Relaxed structures from a DFT study of Si on Al's site at the perfect basal screw dislocation in AlN (P63mc)

They can include metastable forms and reference structures, such as a clean host or a free molecule. Learned potentials proposed many of the starting structures, and made any amorphous part.

The defect in the dipole's cell (Al287N288Si, net moment 1 μB), relaxed in r2SCAN:
576
Lattice="16.2484 -14.9327 1.5532 16.1962 14.9327 -1.5536 0 0 12.4276" pbc="T T T"
N 22.726 7.174 -0.645
Al 10.132 7.727 -0.607
Al 20.933 7.769 -0.473
N 20.934 9.668 -0.455
Al 11.921 10.201 -0.47
N 20.933 4.706 -0.365
Al 11.946 5.271 -0.388
N 11.932 7.168 -0.445
N 17.324 7.181 -0.366
Al 15.531 7.765 -0.364
N 15.528 9.661 -0.369
Al 17.323 10.255 -0.36
N 15.539 4.687 -0.28
Al 17.33 5.285 -0.29
N 17.311 12.151 -0.292
Al 15.519 12.745 -0.273
N 11.928 2.188 -0.162
Al 20.913 2.808 -0.212
N 17.32 2.198 -0.113
Al 15.532 2.789 -0.128
N 15.564 -0.297 0.124
Al 17.35 0.3 0.102
N 20.956 -0.302 0.191
Al 11.96 0.285 0.161
N 3.772 2.199 0.18
Al 29.084 2.814 0.163
N 17.36 -2.781 0.294
Al 15.564 -2.195 0.269
Al 22.72 0.33 0.265
N 25.407 2.136 0.33
N 11.964 -2.8 0.361
Al 20.962 -2.196 0.386
N 10.2 -0.311 0.353
Al 10.177 -2.197 0.506
Al 7.44 2.782 0.513
N 10.162 -5.272 0.631
Al 22.762 -4.677 0.624
N 22.761 -2.775 0.595
N 7.439 4.68 0.577
Al 25.459 5.249 0.634
N 26.385 -5.313 0.916
Al 6.534 -4.673 0.937
N 9.213 7.161 0.935
Al 23.646 7.761 0.882
N 6.519 -2.773 0.963
Si 26.4 -2.239 1.006
N 26.428 -0.521 1.048
N 23.664 4.68 0.988
Al 9.223 5.26 0.951
Al 23.677 2.783 1.061
N 20.019 7.188 1.095
Al 12.837 7.756 1.116
N 12.831 9.655 1.092
Al 20.022 10.253 1.115
N 28.082 -2.814 1.159
Al 4.727 -2.2 1.172
N 9.177 2.185 1.235
N 12.849 4.683 1.194
Al 20.021 5.294 1.186
N 14.63 7.175 1.191
Al 18.226 7.772 1.178
N 18.225 9.667 1.185
Al 14.626 10.247 1.182
Al 6.478 0.32 1.304
N 18.229 4.697 1.271
Al 14.64 5.277 1.258
N 14.603 12.144 1.253
Al 18.218 12.74 1.269
N 4.715 -0.303 1.372
N 31.769 -0.294 1.429
Al 28.114 0.327 1.405
N 14.629 2.193 1.442
N 20 2.201 1.38
Al 12.841 2.787 1.378
Al 18.22 2.797 1.416
Al 1.111 0.303 1.456
N 14.668 -12.733 1.656
Al 18.239 -12.135 1.694
N 12.877 -0.305 1.73
N 18.261 -0.295 1.681
Al 14.656 0.292 1.658
Al 20.046 0.312 1.698
N 28.218 2.231 1.693
N 18.258 -10.235 1.838
Al 14.67 -9.643 1.85
N 14.664 -2.789 1.839
Al 18.265 -2.192 1.839
Al 4.68 2.803 1.775
N 12.883 -10.226 1.907
Al 20.048 -9.642 1.926
N 14.664 -7.749 1.916
Al 18.257 -7.161 1.931
N 18.265 -5.265 1.922
Al 14.661 -4.685 1.919
N 20.06 -2.782 1.941
Al 12.87 -2.202 1.886
Al 9.221 0.268 1.899
N 6.435 2.174 1.935
N 20.053 -7.747 2.016
Al 12.863 -7.174 1.992
N 12.869 -5.278 2.003
Al 20.06 -4.678 1.997
N 23.765 -0.271 1.953
Al 26.39 2.685 1.971
N 9.236 -2.78 2.104
Al 23.692 -2.157 2.142
N 26.381 4.637 2.133
Al 6.504 5.264 2.12
N 9.242 -7.773 2.182
Al 23.668 -7.181 2.231
N 23.683 -5.274 2.198
Al 9.248 -4.682 2.2
Al 25.475 -4.718 2.441
N 25.52 -2.788 2.434
N 7.454 -5.266 2.464
Al 7.453 -2.192 2.505
Al 22.721 5.279 2.547
N 22.721 7.179 2.455
Al 10.13 7.753 2.501
N 10.157 4.678 2.551
Al 20.93 7.771 2.631
Al 11.93 10.236 2.644
N 3.813 -2.783 2.724
N 7.5 -0.296 2.712
Al 25.546 0.357 2.701
N 22.661 2.191 2.743
N 20.923 4.709 2.739
Al 11.943 5.276 2.719
N 11.927 7.175 2.662
N 17.324 7.182 2.74
Al 15.531 7.767 2.743
N 15.526 9.664 2.735
N 20.933 9.669 2.651
Al 17.322 10.255 2.746
Al 29.066 -2.186 2.769
Al 10.153 2.791 2.777
N 15.539 4.688 2.827
Al 17.33 5.285 2.817
N 17.311 12.151 2.811
Al 15.517 12.741 2.83
N 29.07 -0.304 2.914
N 11.928 2.187 2.945
Al 20.908 2.811 2.891
N 2.018 -0.295 2.983
Al 3.801 0.308 2.973
Al 30.855 0.3 2.996
N 17.32 2.198 2.993
Al 15.532 2.789 2.978
N 17.341 -12.733 3.224
Al 15.551 -12.138 3.237
N 15.565 -0.297 3.229
Al 17.351 0.3 3.207
N 20.974 -0.297 3.296
Al 11.96 0.284 3.268
N 3.772 2.199 3.287
Al 29.067 2.807 3.285
N 15.566 -10.24 3.389
Al 17.356 -9.646 3.4
N 17.361 -2.781 3.399
Al 15.565 -2.196 3.375
Al 22.749 0.345 3.373
N 20.956 -10.231 3.479
Al 11.961 -9.671 3.498
N 17.358 -7.75 3.476
Al 15.562 -7.162 3.47
N 15.568 -5.267 3.472
Al 17.361 -4.677 3.467
N 11.964 -2.801 3.467
Al 20.981 -2.192 3.49
N 10.2 -0.312 3.46
N 11.953 -7.764 3.551
Al 20.962 -7.166 3.586
N 20.975 -5.266 3.565
Al 11.961 -4.694 3.563
Al 10.177 -2.198 3.612
N 25.331 2.276 3.581
Al 7.441 2.783 3.621
Al 10.158 -7.178 3.718
N 10.164 -5.275 3.736
Al 22.768 -4.675 3.728
N 22.788 -2.772 3.687
N 7.44 4.681 3.684
Al 25.44 5.246 3.724
N 22.754 -7.767 3.759
N 26.379 -5.275 4.019
Al 6.534 -4.677 4.042
N 9.215 7.167 4.04
Al 23.643 7.756 3.988
N 6.519 -2.775 4.069
Al 26.404 -2.186 4.142
N 23.63 4.729 4.101
Al 9.225 5.265 4.056
Al 23.634 2.833 4.188
N 20.019 7.191 4.203
Al 12.836 7.76 4.223
N 12.835 9.653 4.203
Al 20.021 10.255 4.221
N 28.176 -2.807 4.283
Al 4.727 -2.201 4.278
N 26.407 -0.326 4.292
N 9.177 2.183 4.342
N 12.848 4.684 4.299
Al 20.021 5.296 4.293
N 14.63 7.175 4.297
Al 18.225 7.772 4.285
N 18.224 9.668 4.291
Al 14.627 10.25 4.291
Al 6.478 0.32 4.41
N 18.229 4.698 4.379
Al 14.64 5.278 4.364
N 14.622 12.145 4.369
Al 18.218 12.74 4.375
N 4.716 -0.303 4.478
N 31.767 -0.297 4.53
Al 28.153 0.311 4.48
N 14.629 2.193 4.549
N 20 2.204 4.489
Al 12.841 2.788 4.484
Al 18.22 2.798 4.523
Al 1.11 0.301 4.561
N 14.655 -12.737 4.779
Al 18.239 -12.135 4.802
N 12.877 -0.305 4.837
N 18.262 -0.294 4.785
Al 14.656 0.292 4.764
Al 20.046 0.312 4.797
N 28.13 2.207 4.825
N 18.258 -10.236 4.946
N 14.665 -2.788 4.945
Al 18.268 -2.192 4.943
Al 4.68 2.803 4.882
N 12.878 -10.235 5.032
Al 14.666 -9.646 4.959
Al 20.048 -9.642 5.032
N 14.662 -7.751 5.023
Al 18.257 -7.161 5.037
N 18.266 -5.265 5.028
Al 14.662 -4.684 5.025
N 20.065 -2.782 5.041
Al 12.87 -2.202 4.992
Al 9.221 0.268 5.005
N 6.435 2.174 5.041
N 20.052 -7.748 5.122
Al 12.863 -7.171 5.094
N 12.87 -5.276 5.108
Al 20.061 -4.679 5.102
N 23.714 -0.291 5.082
Al 26.345 2.836 5.056
N 9.236 -2.781 5.21
Al 6.505 5.264 5.227
N 9.239 -7.77 5.283
Al 23.667 -7.177 5.338
N 23.676 -5.275 5.306
Al 9.247 -4.684 5.304
Al 23.679 -2.177 5.275
N 26.377 4.717 5.255
N 7.452 -5.268 5.571
Al 25.466 -4.689 5.563
N 25.457 -2.794 5.633
Al 7.453 -2.193 5.611
N 22.719 7.19 5.574
Al 10.132 7.756 5.608
N 10.157 4.678 5.656
Al 22.718 5.294 5.664
Al 20.927 7.775 5.741
Al 11.932 10.24 5.749
N 3.813 -2.782 5.831
N 7.5 -0.296 5.818
Al 25.435 0.298 5.836
Al 11.944 5.276 5.825
N 11.928 7.173 5.769
N 17.325 7.182 5.848
Al 15.531 7.766 5.85
N 15.529 9.662 5.844
N 20.93 9.673 5.759
Al 29.08 -2.19 5.87
N 22.65 2.189 5.863
Al 10.153 2.791 5.883
N 15.539 4.687 5.934
N 20.923 4.713 5.851
Al 17.33 5.286 5.924
Al 17.323 10.255 5.854
N 17.317 12.151 5.921
Al 15.525 12.741 5.94
N 29.083 -0.296 6.018
Al 20.9 2.815 6.006
N 2.018 -0.295 6.088
Al 3.801 0.307 6.079
Al 30.863 0.299 6.102
N 11.929 2.187 6.051
N 17.32 2.198 6.101
Al 15.532 2.789 6.085
N 17.341 -12.734 6.331
Al 15.554 -12.138 6.345
N 15.565 -0.297 6.335
Al 17.351 0.3 6.312
N 20.944 -0.301 6.408
Al 11.96 0.284 6.374
N 3.772 2.199 6.393
Al 29.055 2.799 6.39
N 15.566 -10.24 6.497
Al 17.356 -9.646 6.507
N 17.362 -2.781 6.504
Al 15.566 -2.195 6.481
Al 22.702 0.337 6.483
N 20.956 -10.231 6.585
Al 11.967 -9.641 6.61
N 17.357 -7.75 6.582
Al 15.561 -7.162 6.577
N 15.567 -5.268 6.579
Al 17.361 -4.678 6.573
N 11.965 -2.801 6.573
Al 20.961 -2.196 6.603
N 10.2 -0.312 6.566
N 25.398 2.192 6.603
N 11.958 -7.746 6.659
Al 20.96 -7.168 6.693
N 20.968 -5.27 6.674
Al 11.96 -4.695 6.669
Al 10.177 -2.199 6.718
Al 7.441 2.783 6.727
Al 10.155 -7.176 6.82
N 10.163 -5.273 6.843
Al 22.76 -4.678 6.836
N 22.752 -2.779 6.812
N 7.44 4.68 6.791
Al 25.442 5.288 6.842
N 22.754 -7.768 6.867
N 26.383 -5.277 7.132
Al 6.532 -4.675 7.148
N 9.215 7.165 7.145
Al 23.64 7.774 7.1
N 6.518 -2.774 7.176
Al 26.393 -2.194 7.245
N 23.656 4.7 7.204
Al 9.225 5.264 7.161
Al 23.665 2.802 7.275
N 20.019 7.191 7.313
Al 12.837 7.759 7.328
N 12.838 9.652 7.31
Al 20.021 10.255 7.33
N 28.179 -2.801 7.394
Al 4.726 -2.201 7.385
N 26.414 -0.314 7.382
N 9.177 2.182 7.448
N 12.849 4.683 7.405
Al 20.02 5.297 7.404
N 14.631 7.175 7.405
Al 18.225 7.773 7.393
N 18.224 9.668 7.4
Al 14.63 10.249 7.398
Al 6.478 0.319 7.517
N 18.229 4.698 7.487
Al 14.64 5.277 7.471
N 14.627 12.143 7.478
Al 18.217 12.74 7.485
N 4.715 -0.303 7.585
N 31.771 -0.295 7.639
Al 28.17 0.294 7.593
N 19.996 2.203 7.601
Al 12.841 2.787 7.59
Al 18.217 2.799 7.632
Al 1.113 0.301 7.668
N 14.629 2.193 7.656
N 14.647 -12.734 7.879
Al 18.24 -12.135 7.908
N 12.877 -0.305 7.943
N 18.252 -0.295 7.895
Al 14.656 0.292 7.871
Al 20.032 0.313 7.91
N 28.148 2.194 7.933
Al 4.681 2.803 7.988
N 12.875 -10.239 8.135
N 18.258 -10.236 8.052
Al 14.665 -9.648 8.066
Al 20.048 -9.643 8.139
N 14.661 -7.752 8.13
Al 18.256 -7.162 8.144
N 18.262 -5.266 8.136
Al 14.663 -4.682 8.132
N 14.665 -2.787 8.051
Al 12.87 -2.202 8.098
Al 18.26 -2.193 8.053
Al 9.221 0.267 8.111
N 6.435 2.173 8.148
Al 26.375 2.809 8.134
N 20.051 -7.749 8.229
Al 12.864 -7.164 8.204
N 12.87 -5.271 8.217
Al 20.057 -4.681 8.209
N 20.053 -2.785 8.155
N 23.72 -0.296 8.177
N 9.237 -2.779 8.317
N 26.377 4.695 8.346
Al 6.505 5.265 8.333
N 9.236 -7.747 8.398
Al 23.669 -7.177 8.444
N 23.678 -5.274 8.413
Al 9.248 -4.681 8.411
Al 23.678 -2.186 8.378
N 7.451 -5.257 8.681
Al 25.47 -4.688 8.671
Al 7.452 -2.193 8.717
N 22.723 7.18 8.678
Al 10.133 7.749 8.712
N 25.462 -2.788 8.771
N 10.157 4.677 8.762
Al 22.727 5.28 8.767
Al 20.93 7.772 8.848
N 3.813 -2.782 8.94
N 7.499 -0.296 8.925
Al 25.446 0.287 8.937
Al 11.944 5.273 8.931
N 11.929 7.171 8.875
N 20.933 9.67 8.866
Al 11.936 10.235 8.854
Al 29.086 -2.196 8.973
N 22.663 2.18 8.961
Al 10.153 2.789 8.989
N 15.539 4.687 9.041
N 20.93 4.709 8.957
Al 17.33 5.285 9.032
N 17.325 7.182 8.955
Al 15.532 7.766 8.957
N 15.528 9.663 8.954
Al 17.323 10.255 8.962
N 17.312 12.151 9.032
N 29.09 -0.303 9.133
Al 20.909 2.811 9.11
Al 15.518 12.74 9.053
N 2.018 -0.295 9.197
Al 3.801 0.307 9.187
Al 30.868 0.298 9.213
N 11.929 2.186 9.158
N 17.319 2.198 9.209
Al 15.531 2.789 9.193
N 17.34 -12.734 9.436
Al 15.552 -12.138 9.448
N 15.562 -0.297 9.444
Al 17.347 0.3 9.422
N 20.948 -0.303 9.513
Al 11.96 0.284 9.481
N 3.773 2.199 9.499
Al 29.062 2.797 9.497
N 15.566 -10.241 9.602
Al 17.356 -9.646 9.613
N 17.358 -2.782 9.614
Al 15.563 -2.194 9.589
Al 22.707 0.329 9.583
N 20.957 -10.23 9.692
Al 11.968 -9.644 9.714
N 17.356 -7.75 9.69
Al 15.561 -7.163 9.684
N 15.565 -5.268 9.686
Al 17.359 -4.678 9.681
N 11.965 -2.797 9.681
Al 20.961 -2.199 9.71
N 10.2 -0.311 9.673
N 25.405 2.185 9.668
N 11.955 -7.749 9.765
Al 20.96 -7.169 9.799
N 20.969 -5.27 9.781
Al 11.962 -4.69 9.777
Al 10.177 -2.197 9.826
Al 7.44 2.782 9.834
Al 10.157 -7.165 9.933
Al 22.761 -4.682 9.941
N 22.758 -2.783 9.923
N 7.438 4.679 9.897
Al 25.447 5.275 9.946
N 22.754 -7.766 9.973
N 10.164 -5.267 9.952
N 26.387 -5.281 10.24
N 9.214 7.161 10.249
Al 23.642 7.766 10.205
Al 6.532 -4.67 10.258
N 6.518 -2.771 10.284
N 23.661 4.691 10.308
Al 9.223 5.26 10.267
Al 26.414 -2.194 10.352
Al 23.675 2.793 10.381
N 20.021 7.188 10.419
Al 12.838 7.753 10.434
N 12.835 9.649 10.419
Al 20.023 10.254 10.437
N 28.185 -2.806 10.5
Al 4.726 -2.2 10.493
N 26.418 -0.32 10.477
N 12.849 4.682 10.512
Al 20.025 5.294 10.51
N 14.631 7.173 10.511
Al 18.227 7.771 10.5
N 18.225 9.667 10.507
Al 14.626 10.247 10.507
Al 6.478 0.32 10.624
N 9.177 2.184 10.555
N 18.232 4.697 10.593
Al 14.64 5.276 10.578
N 14.603 12.144 10.594
Al 18.219 12.74 10.592
N 4.715 -0.302 10.693
Al 28.175 0.295 10.705
N 20.001 2.201 10.705
Al 12.841 2.786 10.697
Al 18.22 2.798 10.738
N 31.769 -0.297 10.752
Al 1.111 0.301 10.777
N 14.629 2.193 10.763
N 14.653 -12.736 10.985
Al 18.242 -12.135 11.013
N 18.256 -0.295 11.002
Al 14.656 0.292 10.98
Al 20.038 0.312 11.018
N 28.154 2.192 11.035
N 12.876 -0.304 11.052
Al 4.68 2.803 11.096
N 12.876 -10.241 11.237
N 18.259 -10.236 11.158
Al 14.666 -9.648 11.172
Al 20.049 -9.643 11.246
N 14.66 -7.752 11.237
N 18.263 -5.266 11.243
Al 14.662 -4.682 11.239
N 14.664 -2.787 11.159
Al 12.869 -2.201 11.207
Al 18.259 -2.193 11.16
Al 9.221 0.268 11.219
Al 26.377 2.793 11.236
N 20.052 -7.748 11.336
Al 12.864 -7.165 11.311
Al 18.256 -7.161 11.251
N 12.87 -5.272 11.323
Al 20.057 -4.681 11.317
N 20.053 -2.785 11.262
N 23.722 -0.313 11.277
N 6.435 2.174 11.255
N 9.236 -2.778 11.425
N 26.38 4.68 11.449
Al 6.504 5.264 11.441
N 9.239 -7.757 11.502
N 23.683 -5.269 11.521
Al 9.248 -4.68 11.521
Al 23.676 -2.193 11.486
Al 23.668 -7.18 11.55
N 7.452 -5.262 11.786
Al 25.48 -4.725 11.783
Al 7.453 -2.191 11.826
N 25.521 -2.803 11.933
N 10.156 4.68 11.87
Al 22.734 5.273 11.873
N 3.814 -2.783 12.047
N 7.5 -0.295 12.033
Al 25.437 0.249 12.03
Al 29.067 -2.179 12.075
N 22.666 2.174 12.062
Al 10.152 2.791 12.097
N 2.018 -0.295 12.305
N 29.077 -0.296 12.256
Al 3.801 0.308 12.294
Al 30.858 0.303 12.324
N 17.346 -12.734 12.542
Al 15.561 -12.137 12.552
N 15.569 -10.239 12.707
Al 17.358 -9.645 12.719
N 20.956 -10.23 12.799
Al 11.968 -9.645 12.818
N 17.358 -7.749 12.796
Al 15.562 -7.162 12.79
N 15.566 -5.267 12.793
Al 17.36 -4.677 12.788
N 11.954 -7.75 12.869
Al 20.961 -7.167 12.907
N 20.972 -5.267 12.887
Al 11.961 -4.694 12.885
Al 10.156 -7.173 13.041
N 22.755 -7.766 13.08
